Simulation summary

crystal, theory, remark, migration barrier along [100] [eV], migration barrier along [01-1] [eV], excess migration barrier over bulk for the easiest direction [eV], "migration barrier in the easiest direction minus the bulk's, plus the segregation energy [eV]"
diffusion of the Ni vacancy along the (011) twin boundary in MnP-type NiSi, PBEsol, not checked against measurements, 2.01, 1.91, -0.10, -0.36